Simulation summary

K₂Sr₃Br₈ in C2/m, no. 12
functional: r²SCAN+U, at the excited state's structure
depth of Ce³⁺'s 5d level below the conduction band: 1.90 eV

TlLaP₂S₆ in P2₁/c, no. 14
functional: r²SCAN+U, at the excited state's structure
depth of Ce³⁺'s 5d level below the conduction band: 0.61 eV

yttrium orthoaluminate perovskite
functional: PBEsol, at the excited state's structure
depth of Ce³⁺'s 5d level below the conduction band: 0.90 eV